Sn5Si7 [No. 156], +1.6% (10-10) biaxial strain, out-of-plane dimension fixed; GFN1-xTB (tight binding); energy difference ΔE with respect to the unstrained lattice 5.603 meV per atom; mean biaxial stress (tension positive) 2.042 GPa
Ga3Al2Sb3Bi2 [R3m], +2% biaxial strain in the (0001) plane; PBEsol; energy difference ΔE with respect to the unstrained lattice 7.201 meV per atom; mean biaxial stress (tension positive) 1.910 GPa
TiNbGeSi3 [C2], -1% uniaxial strain along [100]; PBE (remark: doubtful: it includes the strain energy of another functional's geometry); energy difference ΔE with respect to the unstrained lattice 4.618 meV per atom
MgZnO2 [No. 166], +4.5% [0001] uniaxial strain, lateral dimensions fixed; rigid-ion Morse (force field); energy difference ΔE with respect to the unstrained lattice 18.55 meV per atom; uniaxial stress (tension positive) 13.92 GPa
GaIn3Sb4 [No. 38], +1.2% axial strain in the [010] direction; r2SCAN; energy difference ΔE with respect to the unstrained lattice 0.984 meV per atom; uniaxial stress (tension positive) 0.788 GPa
YBaCuFeO5 [No. 99], (001) biaxial strain, ε = +2.4%; CHGNet 0.3.0 (machine-learned potential); energy difference ΔE with respect to the unstrained lattice 11.37 meV per atom; mean biaxial stress (tension positive) 5.281 GPa
Ge5Si11 [No. 6], +2% (010) biaxial strain, out-of-plane dimension fixed; GFN1-xTB (tight binding); energy difference ΔE with respect to the unstrained lattice 10.18 meV per atom; mean biaxial stress (tension positive) 3.379 GPa
Sr3ZrTiRuO9 [P3m1], -1.6% uniaxial strain along [0001]; MACE-MPA-0 (machine-learned potential); energy difference ΔE with respect to the unstrained lattice 1.760 meV per atom; uniaxial stress (tension positive) -2.686 GPa
MgZn3O4 [No. 156], +1% (0001) biaxial strain, out-of-plane dimension fixed; PET-MAD-S 1.6 (machine-learned potential); energy difference ΔE with respect to the unstrained lattice 2.359 meV per atom; mean biaxial stress (tension positive) 3.140 GPa
SnGe3 [No. 164], +1.6% (0001) biaxial strain, out-of-plane dimension fixed; LDA; energy difference ΔE with respect to the unstrained lattice 6.011 meV per atom; mean biaxial stress (tension positive) 2.347 GPa
BaCaNb2O6 [No. 123], (001) biaxial strain, ε = -4.5%; PET-OMat-S (machine-learned potential); energy difference ΔE with respect to the unstrained lattice 73.12 meV per atom; mean biaxial stress (tension positive) -20.99 GPa
TaNbV2O10 [No. 6], +1% axial strain in the [010] direction; MACE-MPA-0 (machine-learned potential); energy difference ΔE with respect to the unstrained lattice 0.752 meV per atom; uniaxial stress (tension positive) 1.775 GPa